Calculated properties

1. tetragonal Sr2ScPd4Sn3 in P-4m2: r²SCAN heat of formation -0.8 eV atom⁻¹
2. orthorhombic Zr3RuIr2 in Cmmm: r²SCAN heat of formation -0.8 eV atom⁻¹
3. orthorhombic Y3CuS2 in Immm: r²SCAN heat of formation -1.6 eV atom⁻¹
4. orthorhombic YbAgGa2 in Pnma: r²SCAN heat of formation -0.5 eV atom⁻¹
5. tetragonal LaYNi2B2N2 in P4mm: r²SCAN heat of formation -1.1 eV atom⁻¹
6. orthorhombic AuIn4S3 in Pmmn: r2SCAN+rVV10 heat of formation -0.5 eV atom⁻¹
7. trigonal Ba3LaRh2O9 in P-3m1: r²SCAN heat of formation -2.3 eV atom⁻¹
8. rhombohedral Cu3Pd3Se8 in R-3m: r²SCAN heat of formation -0.3 eV atom⁻¹
9. trigonal NiGa2S4 (nickel thiogallate) in P-3m1: r2SCAN+rVV10 heat of formation -0.7 eV atom⁻¹
10. tetragonal In2BiSb in P-4m2: r2SCAN+rVV10 heat of formation -0.1 eV atom⁻¹
11. orthorhombic Y6Ir5Ag in Immm: r²SCAN heat of formation -0.8 eV atom⁻¹
12. tetragonal YCuGa3 in I4mm: r²SCAN heat of formation -0.5 eV atom⁻¹